compound	system	theory	remark	Φ_bare [eV]
unfunctionalized TiN(100)	ordered monolayer of the thiol C11H24OS (R-SH → RS* + ½ H2, R = 11-hydroxyundecyl), 1-molecule cell, 3.74 molecules/nm²	optB88-vdW on rev-vdW-DF2 geometries	not checked against measurements; noisy by about 0.05 eV	3.20
pristine (0001) facet of Co	ordered monolayer of the thiol C12H23F3S (R-SH → RS* + ½ H2, R = 12,12,12-trifluorododecyl), 1-molecule cell, 3.17 molecules/nm²	optB88-vdW on rev-vdW-DF2 geometries	not checked against measurements; noisy by about 0.05 eV	5.24
pristine (111) facet of Cu	ordered monolayer of the carboxylic acid C5H10O2 (R-COOH → RCOO* + ½ H2, R = butyl), 1-molecule cell, 3.64 molecules/nm²	optB88-vdW on rev-vdW-DF2 geometries	not checked against measurements; noisy by about 0.05 eV	5.08
bare Mo(110)	ordered monolayer of the thiol C4H10S (R-SH → RS* + ½ H2, R = butyl), 4.77 molecules per nm², 1 per cell	optB88-vdW on rev-vdW-DF2 geometries	not checked against measurements; noisy by about 0.05 eV	4.85
bare Au(111)	ordered monolayer of the thiol C4H10S (R-SH → RS* + ½ H2, R = butyl), 4.58 molecules per nm², 1 per cell	optB88-vdW on rev-vdW-DF2 geometries	not checked against measurements; noisy by about 0.05 eV; without the herringbone reconstruction	5.46
bare Ir(111)	ordered monolayer of the thiol C4H10S (R-SH → RS* + ½ H2, R = butyl), 3.93 molecules per nm², 1 per cell	r²SCAN+rVV10 on rev-vdW-DF2 geometries	not checked against measurements	5.62
pristine (111) facet of Ag	ordered monolayer of the thiol C4H10S (R-SH → RS* + ½ H2, R = butyl), 1-molecule cell, 4.63 molecules/nm²	optB88-vdW on rev-vdW-DF2 geometries	not checked against measurements; noisy by about 0.05 eV	4.78
bare W(110)	ordered monolayer of the phosphonic acid C8H19O3P (R-PO(OH)2 → RPO3* + H2, R = octyl), 4.04 molecules per nm², 2 per cell	optB88-vdW on rev-vdW-DF2 geometries	not checked against measurements; noisy by about 0.05 eV	5.07
pristine (0001) facet of Ru	ordered monolayer of the thiol C10H5F17S (R-SH → RS* + ½ H2, R = 1H,1H,2H,2H-perfluorodecyl), 1-molecule cell, 2.65 molecules/nm²	optB88-vdW on rev-vdW-DF2 geometries	not checked against measurements; noisy by about 0.05 eV	5.33
pristine (111) facet of Rh	ordered monolayer of the phosphonic acid C12H27O3P (R-PO(OH)2 → RPO3H* + ½ H2, R = dodecyl), 1-molecule cell, 4.02 molecules/nm²	optB88-vdW on rev-vdW-DF2 geometries	not checked against measurements; noisy by about 0.05 eV	5.47